Simulation summary

crystal & system & theory & remark & result \\
\hline
O vacancy at the 180° domain wall on (010) in polar orthorhombic (Pca2₁) ZrO2 & tetragonal order retained and polar layers in registry across the DW, defect charge 0, site (0.25, 0.25, 0.25) of the nonpolar reference cell, O site coordination 4, 1 defect/54 Å² of DW, DW propagation by intra-tetrahedral O displacement & LDA on r²SCAN+rVV10 geometries & not checked against measurements & overall energy barrier for the domain wall to pass the defect, easier direction 0.222 eV; overall barrier to wall passage through the defect, higher-barrier direction 0.223 eV \\
N_O at the 90° head-to-tail (101) DW in tetragonal PbTiO3 & defect coordinates (0.5, 0.5, 0) referred to the nonpolar parent cell, charge q = -1, wall coverage of one defect per 89 Å² & PBEsol on r²SCAN+rVV10 geometries & not checked against measurements; the periodic cell distorts the wall's potential step; uncorrected for its images' field, which can attract the wall; a lower bound & overall energy barrier for the domain wall to pass the defect, easier direction 0.101 eV; overall barrier to wall passage through the defect, higher-barrier direction 0.102 eV \\
Mg in place of Al paired with a vacancy of N at the 180° domain wall on (11-20) in wurtzite AlN & the armchair inversion boundary, charge +2, defect at (0.333, 0.667, 0) and (-0.333, 0.333, 0) of the non-polar parent's cell, one defect per 107 Å² of wall, wall moving held flat & PBEsol on r²SCAN+rVV10 geometries & not checked against measurements; uncorrected for its images' field, which can attract the wall & overall energy barrier for the domain wall to pass the defect, easier direction 2.196 eV; overall barrier to wall passage through the defect, higher-barrier direction 2.382 eV \\
Hf_Ti at the 90° head-to-tail (101) DW in tetragonal PbTiO3 & defect coordinates (0.5, 0.5, 0.5) referred to the nonpolar parent cell, charge q = 0, wall coverage of one defect per 89 Å² & r²SCAN+rVV10 & not checked against measurements; a lower bound & overall energy barrier for the domain wall to pass the defect, easier direction 0.171 eV; overall barrier to wall passage through the defect, higher-barrier direction 0.171 eV; domain-wall motion barrier without the defect, for the same wall area 0.043 eV \\
Mg_Hf at the 180° domain wall on (100) in polar orthorhombic Hf0.5Zr0.5O2 (space group Pca2_1) & reversed tetragonal distortion with in-register polar layers, layered cation order alternating along c, q = -2, site (0, 0, 0) of the nonpolar parent cell, 51 Å² of wall per defect, wall motion via oxygen crossing the cation plane & r²SCAN+rVV10 & not checked against measurements; the wall slides freely from some places; uncorrected for its images' field, which can attract the wall & overall energy barrier for the domain wall to pass the defect, easier direction 0.374 eV; overall barrier to wall passage through the defect, higher-barrier direction 0.474 eV \\
O vacancy at the 180° domain wall on (010) in polar orthorhombic (Pca2₁) HfO2 & with the tetragonal pattern kept and the polar layers in register, at +1% biaxial strain across the polar axis, charge +2, defect at (0.25, 0.75, 0.25) of the non-polar parent's cell, 3-fold O site, one defect per 53 Å² of wall, wall moving with oxygen staying in its cation tetrahedron & r²SCAN+rVV10 & not checked against measurements; the wall slides freely from some places; uncorrected for its images' field, which can attract the wall & overall energy barrier for the domain wall to pass the defect, easier direction 0.886 eV; overall barrier to wall passage through the defect, higher-barrier direction 0.906 eV \\